DFT results

Crystal & Space group & Functional & Result \\
\hline
Y-Mg-Zn compound Y2MgZn2 & Cmmm & r2SCAN & main component Vzz of the EFG tensor at Zn 5.83 ×10²¹ V/m²; (Vxx − Vyy)/Vzz at the Zn site 0.62; Zn NQCC (absolute value) 17.2 MHz; highest zero-field quadrupole resonance frequency of the Zn nuclei 4.84 MHz \\
potassium lithium niobium oxide KLi4NbO5 & P-1 & r2SCAN shifted to the HSE06 gap & refractive index at 589 nm at 33° to the c axis 1.84; n (λ = 589 nm, E at 57° to b) 1.87; 589 nm refractive index along an indicatrix axis inclined at 15° to a 1.89 \\
Ba-Au-In compound Ba5AuIn4 & P4/mmm & r2SCAN & CIELAB lightness 83; CIE a* -3; CIELAB b* 5; C*ab 6 \\
tin arsenide SnAs2 & Pa-3 & r2SCAN+rVV10 & DOS(EF) (with SOC) 0.29 per eV per atom \\
YRuSi3 & I4mm & r2SCAN & D(EF) 0.36 per eV per atom \\
magnesium scandium indium sulfide MgScInS4 & Imma & r2SCAN & dNN(In–S) 2.46 Å; dNN(Mg–S) 2.57 Å; dNN(Sc–S) 2.57 Å \\
Cs5SbS4Br2 & Amm2 & r2SCAN+rVV10 & electron mass parallel to the c-axis 1.4 m_0; me* along b 1.9 m_0; electron effective mass along the a axis 14 m_0 \\
Cm2WN4 & Fddd & r2SCAN & per-atom curium 6d orbital population (occupied states) 1.4; center of gravity of occupied Cm 6d states relative to the valence band edge Ev -2.75 eV; per-atom curium 5f orbital population (occupied states) 7.1; center of gravity of occupied Cm 5f states relative to the valence band edge Ev -1.77 eV; W 5d orbital occupancy per atom 3.5; occupied W 5d band center relative to the valence band maximum -3.77 eV \\